Q: What does HSE06 give for the (100) surface of Ag2GeS2Se [Cmc21] (17.7 Å film)?
A: The CBM depth below vacuum is 4.3 eV.

Q: What does DD-PBE0 give for CdI2-type SnSe₂?
A: The computed largest energy gap near the Fermi level is 1.277 eV and the computed HOMO-LUMO energy gap ΔE_HL is 1.277 eV.
Experiment gives SnSe2 (P-3m1) a band gap of 0.97 eV (CdI2 type, single crystal, 300 K, indirect, forbidden transitions, optical absorption edge).

Q: What does HSE06 give for the (110) surface of cadmium oxide CdO [Pm-3n, #223] (film 8.8 angstroms in thickness)?
A: The computed band-gap energy is 2.0 eV.
Experimentally, bulk CdO (phase not stated) has a band gap of 0.84 eV (100 K, indirect, thermoreflectance).

Q: What does PBEsol give for the (10-10) surface of Pd-Ni-In compound PdNiIn₃ [P-3m1, #164] (film 7.7 angstroms in thickness)?
A: The WF is 4.4 eV.

Task: estimate the PBEsol result for the Pd-Au-Ag-Cu compound Pd₂Au₂AgCu₂ [C2/m, #12].
Answer: DOS within ~0.4 eV of E_F 0.324 states/eV per atom

Task: estimate the PBEsol result for Pt substituting for Rh in MnRh2S4 [I41/amd] (1 in 8).
Answer: computed largest energy gap near the Fermi level 0.353 eV and computed HOMO-LUMO energy gap ΔE_HL 0.000 eV

Task: estimate the BEEF-vdW result for Ca6SiGeO2 [Fm-3m] (remark: doubtful: the cell and its end members may not have kept one structure).
Answer: formation energy referenced to the Pm-3m phases of Ca₃GeO and Ca₃SiO 0.275 meV per atom

Q: What does PBEsol+DMFT give for a Mn_Cu center in tetragonal spinel GeCu₂O₄ (sublattice concentration 1/8) (remark: not the ground state)?
A: The largest local d moment surviving at long times in the paramagnet is 4.690 μ_B and the maximum equal-time d-shell moment is 4.720 μ_B.

Q: What does r2SCAN+SOC give for the (110) surface of Zr-Ti-Ag compound Zr₃Ti₂Ag [P4/mmm, #123] (film 8.7 angstroms in thickness)?
A: The WF is 3.9 eV.

Task: estimate the PBEsol result for the (10-10) surface of Tb-Pd-In compound TbPdIn [P-62m, #189] (film 6.6 angstroms in thickness).
Answer: average nearest-neighbor distance 2.801 Å, film thickness measured between the outermost atomic centers 5.035 Å and minimum nearest-neighbour distance 2.720 Å

Task: estimate the PBEsol result for the rubidium thallium arsenide Rb₂TlAs [Amm2, #38].
Answer: atomic volume 39 Å^3/atom

Task: estimate the AM05 result for LaNi6Cu6 [C2/m].
Answer: DOS within ~0.4 eV of E_F 0.868 states/eV per atom